Ni2LaSiGe [Fmm2] by LAK (remark: doubtful: it includes the strain energy of another functional's geometry) => enthalpy of mixing ΔH_mix from the I4/mmm end members LaNi2Ge2 and LaNi2Si2 1.680 meV/atom